DFT results

isolated neutral P–Se atom pair, lowest electronic state found, classical scattering by the repulsive part of the potential, by centre-of-mass energy by scalar-relativistic MP2 (remark: not checked against measurements) → σ$_m$ at 100 eV 3.58 Å², σ$_m$ at 300 eV 2.05 Å², σ$_m$ at 1000 eV 1.03 Å²
rupture of the Si–N linkage upon HF$_2$⁻ attack on Si(NH$_2$)$_2$(OH)–N(SiH$_3$)$_2$ (a molecular model of silicon nitride) in aqueous media, 3 further explicit waters, etchant at 1 mol/L, associative path by r²SCAN-D4/SMD//B3LYP-D4 (remark: this method missed its lab check; the change with temperature is unreliable; probably overstates the barrier, as another protonated group would leave first; ωB97M-V's Si-N barriers are far below those from measured etch rates) → base-10 logarithm of the per-bond Eyring rate in s⁻¹ at 80 °C and an etchant concentration of 1 mol L⁻¹ 4.7
antipolar o-ZrO$_2$ (Pbca) with 3.12% Mg cation substitution compensated by 1.56% vacancies on the O sublattice, clamped to the polar phase's (111) plane at -2% biaxial strain, in its own lowest orientation, one quasi-random Zr31MgO63 cell by r²SCAN+rVV10 (remark: not checked against measurements) → calculated band gap (counting any defect levels) 4.14 eV
melt-quenched amorphous InGaZnO$_4$ (quench rate 270 K/ps), In atom (bonded to 5 O at 2.02 to 2.46 Å), defect-free, quenched sample 4 by DFT-r2SCAN (remark: such values missed their lab check, which had only other elements; a learned potential made the glass) → ¹¹⁵In quadrupole coupling C_Q (eQV_zz/h) 312 MHz, EFG asymmetry parameter η 0.25
β-Si3N4 in P63/m, interstitial Fe, net spin 3 μB at charge +1 and 2 μB at charge 0 by DD-r²SCAN (remark: such values missed their lab check) → emission FWHM at 0 K for electron capture in charge state +1 0.53 eV, emission FWHM at 0 K for hole capture in charge state 0 0.55 eV
bare Cu(111) versus amorphous SiO2 with 4.1 OH per nm², initial uptake of Hf(NO3)4 after the inhibitor (dimethylamino)trimethylsilane (100 Pa; a full layer wherever it stays), precursor at 10 Pa by transition-state theory on r²SCAN+rVV10 (no better than guessing on published processes) (remark: this method missed its lab check on sticking probabilities; first steps on ideal surfaces, not a film's selectivity; one patch of a glass that a learned potential made; the slab has a lower form; this approach missed its lab check on selectivity; uptake on Cu(111) may be too high; uptake on SiO2 may be too high) → log10[uptake rate on Cu(111) / uptake rate on SiO$_2$] at 150 °C 21.2, log10[uptake rate on Cu(111) / uptake rate on SiO$_2$] at 250 °C 18.4
rutile germania in P4$_2$/mnm, $\mathrm{Si_{Ge}}$ by DFT-r2SCAN → shortest Si–O bond length, q = +1 1.76 Å, Si dopant offset from the lattice site at q = +1 0.10 Å
a-GaZnO (Ga:Zn = 1:5), Zn atom (bonded to 3 O; 3.89 Å from the defect) at an O vacancy holding one H (charge +1; as H on metal; the missing O was bonded to 4 Zn; nearest metals Zn at 1.7 Å, Zn at 2.1 Å, Zn at 2.7 Å, Zn at 2.7 Å and Ga at 3.2 Å) by DFT-r2SCAN (remark: such values missed their lab check; a learned potential made the glass) → QCC C_Q for Zn-67 51.9 MHz, EFG asymmetry parameter η 0.31
bare Mo(110) slab, reaction Ru(C6H6)(chd) → Ru(C6H6)* + chd* (Ru(C6H6)(chd) = (benzene)(1,3-cyclohexadiene)ruthenium), 1.12 nm² cell by rev-vdW-DF2//r²SCAN+rVV10 (remark: r2SCAN+rVV10 missed its lab check on barriers; crowded by its periodic images; from a constrained structure, not a true saddle; the adsorbed molecule has a nearly broken bond) → surface reaction barrier starting from the adsorbed state 1.01 eV
hydrogenated amorphous silicon-carbon alloy (a-SiC:H) with 42 at.% H (model composition Si$_{40}$C$_{44}$H$_{60}$), reaction Si-Si + HF → Si-F + H-Si of one molecule with one Si-Si bond, at one 2.49 Å bond picked for a low product, with the attacked Si bonded to 1 H, 2 C and 1 Si, and the leaving Si to 3 C and 1 Si at angles of 98°, 107° and 135° to the bond, at the transition state by r²SCAN+rVV10 (remark: the glass is a bond-switching model) → wavenumber of the imaginary mode with the remaining glass immobilised 270 1/cm, attacked silicon to leaving silicon distance 3.14 Å, Si–F distance (attacked atom to the molecule's F) 2.37 Å, distance between the F of the molecule and the transferred H 1.07 Å, interatomic distance between the departing Si and the migrating H 2.25 Å
hydrogenated amorphous silicon carbonitride (a-SiCN:H, 39 at.% H, Si$_{36}$N$_{22}$C$_{28}$H$_{54}$ cell), one CH4 molecule, at one cell's lowest site, centred 2.17 Å from the nearest atom of the undisturbed glass, closest contact H to H 2.11 Å by PBE0-D3(BJ) on r²SCAN+rVV10 geometries (remark: not checked against measurements; the glass is a bond-switching model) → incorporation energy relative to the isolated gas species (negative if bound) -0.23 eV
unmodified copper (111), ordered monolayer of the thiol C7H8S (R-SH → RS* + ½ H2, R = benzyl), 4.55 molecules per nm², 2 per cell by r²SCAN+rVV10 on rev-vdW-DF2 geometries (remark: this kind of calculation missed its lab check; without the metal adatoms that real thiolates bind; such changes were mostly too negative) → work function shift relative to the uncoated surface -1.19 eV
a-InZnO (In:Zn = 1:1), O atom (bonded to 2 In and 2 Zn; 2.70 Å from the defect) (the higher in shift of 2 such) at an O vacancy holding one H (charge -1; as H on metal; the missing O was bonded to 3 In and 1 Zn; nearest metals In at 1.7 Å, In at 2.3 Å, In at 2.5 Å, In at 2.5 Å and Zn at 3.5 Å) by DFT-r2SCAN (remark: not checked against measurements; a learned potential made the glass; it may ionize in a larger cell; metals trap two of the electrons, and in HSE06 such forms are almost never as stable as charge +1; without the cell's charged background, about 0.2 eV higher per unit of positive charge; with the core hole its sign may differ) → initial-state oxygen 1s core-electron binding energy minus its mean value in the film without defects 0.02 eV, O 1s BE shift (initial state only, same atom, defective minus pristine) -0.08 eV
clean GaN(10$\bar{1}$0) surface under +3.0% in-plane strain, reaction NH3(g) → NH2* + H* (dissociative adsorption; NH2 goes to the Ga atom and H to the N atom) at two bonded surface atoms (bare Ga and bare N), 1.40 nm² cell by ωB97M-V//r²SCAN+rVV10 (remark: r2SCAN+rVV10 missed its lab check on barriers) → barrier height referenced to the adsorbed state 0.85 eV, apparent activation energy (TS relative to the separated reactants) -0.67 eV, reverse barrier height E$_b$,rev 1.31 eV
gas-phase reaction CH2Cl2 → CHCl2 + H by ωB97M-V//PBE0-D3(BJ) → bond dissociation enthalpy at 298 K 400.1 kJ/mol, ΔG$_r$ at 298 K and 1 bar 364 kJ/mol, ΔG$_r$ at 500 K and 1 bar 339 kJ/mol, ΔG$_r$ at 700 K and 1 bar 312 kJ/mol
shorted metal/AlN/metal structure ((0001)-oriented wurtzite film, Ru(0001) electrodes), 10 cation planes thick, hcp Ru strained to fit the film, abrupt single-domain model by LDA on r²SCAN+rVV10 geometries (remark: the same calculation in HSE06 missed its lab check; sensitive to the k-mesh) → n-type SBH (polarization away from the interface) 2.62 eV, conduction-band offset from the electrode Fermi level (P toward the interface) 2.80 eV, p-type SBH (polarization away from the interface) 1.70 eV, hole SBH at the interface on the head side of the polarization vector 1.52 eV
V_O filled by two H in amorphous In-Zn-O, In:Zn = 2:1, mean over sites by DFT-HSE06 (remark: a learned potential made the glass; not checked against measurements; the RPA puts such levels lower in energy) → E$_{CBM}$ - E(+2/0) -1.04 eV, E$_C$ − ε(+2/0) after any downhill hop in each charge state -0.99 eV
C in Fd-3m, La on C's site, charge +1, no free-carrier scattering, 1e20 defects/cm³ by HSE06 (partly with r²SCAN force constants) + T-matrix and Boltzmann transport (remark: the same calculation in r2SCAN missed its lab check on dopants that give free carriers; from a small supercell, whose images affect the defect strongly) → 200 K lattice thermal conductivity 561 W/(m K), 400 K lattice thermal conductivity 376 W/(m K), 600 K lattice thermal conductivity 350 W/(m K)
O vacancy with added N near the amorphous SiO$_2$/amorphous InGaZnO$_4$ interface (model 2), 5.7 Å into the amorphous SiO2 from interface 1 by DFT-r2SCAN (remark: one site in one model; one charge is only metastable; the same calculation in HSE06 missed its lab check) → thermodynamic transition level ε(+1/0) relative to the valence band maximum of amorphous InGaZnO$_4$ -1.21 eV, thermodynamic transition level ε(0/-1) relative to the valence band maximum of amorphous InGaZnO$_4$ 1.67 eV
amorphous indium gallium zinc oxide (In:Ga:Zn = 1:4:1 in atomic ratio) with interstitial hydrogen, 174-atom sample no. 7 by DD-PBE0 (remark: a learned potential made the glass; not checked against measurements) → E$_{CBM}$ − ε(+1/-1) for the lowest-energy site at each q (hydride only at q = -1) 0.09 eV, E$_{CBM}$ − ε(+1/-1), each charge state in its own ground-state site 0.09 eV
elementary step AlH$_2$(CH$_3$)* → AlH(CH$_3$)* + H* at the Al/Ni-terminated (110) surface of NiAl by r²SCAN+rVV10//rev-vdW-DF2 (remark: this method puts whole depositions too far uphill) → reaction energy with each species adsorbed separately -0.31 eV
interstitial H in amorphous In-Zn oxide (In:Zn = 1:3), Fermi level at the conduction band minimum, against ½H2 by DFT-r2SCAN (remark: a learned potential made the glass; not checked against measurements; some of its traps are shallow in r2SCAN, and may ionise in a larger cell) → formation energy spread (1σ) over sites at charge -1 0.35 eV, SD over sites of the formation energy E$_f$ in the -1 charge state (non-hydride configurations excluded at -1) 0.22 eV
Li2RhGa in F-43m, averaged over orientations, single crystal with fully diffuse surfaces by r²SCAN + a Boltzmann size-effect model (remark: not checked against measurements; its bulk resistivity comes from a calculation that missed its lab check) → thin-film resistivity at 295 K and 5 nm thickness 16.9 micro-ohm cm, thin-film resistivity at 295 K and 10 nm thickness 12.6 micro-ohm cm, thin-film resistivity at 295 K and 20 nm thickness 10.3 micro-ohm cm, thin-film resistivity at 295 K and 50 nm thickness 8.94 micro-ohm cm
reaction Ta(N(CH3)2)5* → Ta(CH3NCH2)(N(CH3)2)4* + H* on N-terminated ε-TaN(10-11) by rev-vdW-DF2 (remark: this method puts whole depositions too far uphill) → reaction energy with each species adsorbed separately -1.32 eV